Simulation summary

We ran r²SCAN on Mn3Co2As5 (P63/mmc) and found that its B0 is 107 GPa. We ran r2SCAN+rVV10 on NbSnB (Cmcm, No. 63) and found that its formation energy from the elements is -0.37 eV atom⁻¹. When PtGeSe (P213, No. 198) is calculated with DD-r2SCANH with spin-orbit coupling, the offset of the lowest direct gap above the band gap computed with DD-r²SCANH is 0.47 eV. When Hf2TiO6 (P21/c, No. 14) is calculated with r2SCAN0, the average volume per atom is 11.0 Å^3/atom. When LaSiCN (Cmce, No. 64) is calculated with HSE, the formation energy from the elements is -0.75 eV atom⁻¹. When Mg8Ga11Sn8As27 (I-4m2) is calculated with r2SCAN+rVV10, the average volume per atom is 25.3 Å^3/atom. When the (100) surface of Zn2TaN3 (Cmc21, No. 36) is calculated with r²SCAN (remark: on (100), C next to Zn, H to N and Ta), the r2SCAN activation energy for CH4 dissociation from the gas phase is 1.11 eV, the energy barrier for CH4 dissociation from the molecularly adsorbed state (r²SCAN) is 1.26 eV and the transition-state (TS) energy for CH4 splitting at the r2SCAN level is 1.11 eV. When Li3InO3 (R-3c) is calculated with HSE, the computed band gap Eg is 3.25 eV.